Crystal & System & Theory & Remark & Distance from Co to Si (the nearest Si) [Å] & Stretching force constant between Co and Si (the nearest Si) [eV/Å²] & Distance from Co to Si (the 2nd to 4th nearest Si) [Å] & Stretching force constant between Co and Si (the 2nd to 4th nearest Si) [eV/Å²] \\
\hline
zinc-blende GeSi & Co$_{Ge}$, ordered model, neutral, 1 unpaired electron & HSE06 & rough, as its electronic state depends on the k-points & 2.32 & 7.1 & 2.34 & 5.3 \\